Compound & Symmetry & System & Method & Result \\
\hline
β-NaFeO2-type ZnGeN$_{2}$ & - & carriers: holes & HSE06 with spin-orbit coupling where it matters, at 300 K & m*$_{DOS}$,h (HSE06) 1.57 mₑ \\
Sc$_{5}$AsS$_{6}$ & P1 & (12$\bar{1}$)-oriented surface & r²SCAN & surface energy γ 0.61 J/m² \\
CuHgSiPS$_{2}$ & P2$_{1}$ & (001)-oriented surface & r²SCAN & surface energy γ 0.21 J/m² \\
Ag$_{2}$Zn$_{11}$Al$_{3}$ & P$\bar{6}$m2 & - & r2SCAN+rVV10 & density 7.15 g/cm3; E$_{coh}$ per atom 2.23 eV per atom; N(E$_{F}$) 0.286 per eV per atom \\